Calculated properties

Q: What does r2SCAN meta-GGA give for LaHg2Cd in Fm-3m (on the lattice of LaHg2Tl)?
A: The Hill shear modulus is 12.27 GPa, the isotropic Young's modulus in the Voigt–Reuss–Hill (VRH) scheme is 33.83 GPa, the stiffness matrix element C11 is 61.97 GPa, the stiffness matrix element C12 is 38.44 GPa, the stiffness matrix element C44 is 12.62 GPa and the Poisson's ratio (Hill) is 0.378.

Task: estimate the PBEsol+U result for Cd2SeO in P-4m2.
Answer: Hill shear modulus 13.64 GPa, isotropic Young's modulus in the Voigt–Reuss–Hill (VRH) scheme 38.39 GPa, stiffness matrix element C11 108.0 GPa, stiffness matrix element C12 75.36 GPa, stiffness matrix element C13 63.71 GPa and stiffness matrix element C33 62.71 GPa

Q: What does MEAM (force field) give for CoFe2Ni3 in Cm?
A: The Hill shear modulus is 76.29 GPa, the isotropic Young's modulus in the Voigt–Reuss–Hill (VRH) scheme is 201.6 GPa, the Poisson's ratio (Hill) is 0.321, the longitudinal acoustic velocity (polycrystalline average) is 5.857 km s⁻¹, the polycrystalline shear wave velocity is 3.005 km s⁻¹ and the elastic-constant Debye temperature T_D is 445.8 K.

Q: What does MACE-MPA-0 (machine-learned potential) give for FeTa6Sb2 in P-62m?
A: The Hill shear modulus is 68.60 GPa, the isotropic Young's modulus in the Voigt–Reuss–Hill (VRH) scheme is 185.8 GPa, the stiffness matrix element C11 is 294.6 GPa, the stiffness matrix element C12 is 184.3 GPa, the stiffness matrix element C13 is 169.2 GPa and the stiffness matrix element C33 is 275.4 GPa.

Task: estimate the PET-OMat-S (machine-learned potential) result for CeNi3B2 in P6/mmm.
Answer: Hill shear modulus 77.55 GPa, isotropic Young's modulus in the Voigt–Reuss–Hill (VRH) scheme 201.8 GPa, stiffness matrix element C11 282.2 GPa, stiffness matrix element C12 129.4 GPa, stiffness matrix element C13 118.9 GPa and stiffness matrix element C33 232.7 GPa

Q: What does EAM (force field) give for L12 AuNi3?
A: The Hill shear modulus is 49.67 GPa, the isotropic Young's modulus in the Voigt–Reuss–Hill (VRH) scheme is 133.8 GPa, the stiffness matrix element C11 is 182.9 GPa, the stiffness matrix element C12 is 127.2 GPa, the stiffness matrix element C44 is 73.12 GPa and the Poisson's ratio (Hill) is 0.347.

Q: What does MACE-MPA-0 (machine-learned potential) give for UPd2Ga2 in I4/mmm?
A: The Hill shear modulus is 19.74 GPa, the isotropic Young's modulus in the Voigt–Reuss–Hill (VRH) scheme is 55.48 GPa, the highest Γ-point phonon frequency of the simulation cell is 216.7 cm-1 and the Poisson's ratio (Hill) is 0.406.

Q: What does PET-OMat-S (machine-learned potential) give for Fe5CrSi2 in I4/mmm?
A: The Hill shear modulus is 102.0 GPa, the isotropic Young's modulus in the Voigt–Reuss–Hill (VRH) scheme is 257.1 GPa, the stiffness matrix element C11 is 347.7 GPa, the stiffness matrix element C12 is 59.93 GPa, the stiffness matrix element C13 is 154.9 GPa and the stiffness matrix element C33 is 196.3 GPa.

Task: estimate the DFT (PBEsol) result for ferroelectric TaLiO3 in R3c.
Answer: Hill shear modulus 91.55 GPa, isotropic Young's modulus in the Voigt–Reuss–Hill (VRH) scheme 223.2 GPa, stiffness matrix element C11 236.8 GPa, stiffness matrix element C12 52.46 GPa and stiffness matrix element C13 86.74 GPa
Experimentally, it has a shear modulus of 92.02 GPa (trigonal, 298 K, Hill average of measured adiabatic single-crystal elastic constants), a Young's modulus of 200 GPa (approximate value), a C11 of 233 GPa (trigonal, single crystal), a C12 of 47 GPa (single crystal, 298 K) and a C13 of 80 GPa (trigonal, single crystal, constant electric field).

Task: estimate the DFT (PBEsol) result for TcLiO4 in Cmcm.
Answer: Hill shear modulus 19.56 GPa, isotropic Young's modulus in the Voigt–Reuss–Hill (VRH) scheme 47.02 GPa, median energy of optical excitations 6.241 eV, Poisson's ratio (Hill) 0.202 and longitudinal acoustic velocity (polycrystalline average) 3.825 km s⁻¹

Task: estimate the SevenNet-l3i5 (machine-learned potential) result for ZnMgCa2N in P4/mmm.
Answer: Hill shear modulus 33.12 GPa, isotropic Young's modulus in the Voigt–Reuss–Hill (VRH) scheme 82.95 GPa, stiffness matrix element C11 109.5 GPa, stiffness matrix element C12 21.29 GPa, stiffness matrix element C13 31.31 GPa and stiffness matrix element C33 116.6 GPa

Task: estimate the PET-OMat-S (machine-learned potential) result for RhCrHf2 in P4/mmm.
Answer: Hill shear modulus 62.10 GPa, isotropic Young's modulus in the Voigt–Reuss–Hill (VRH) scheme 164.3 GPa, stiffness matrix element C11 224.8 GPa, stiffness matrix element C12 125.1 GPa, stiffness matrix element C13 113.3 GPa and stiffness matrix element C33 238.9 GPa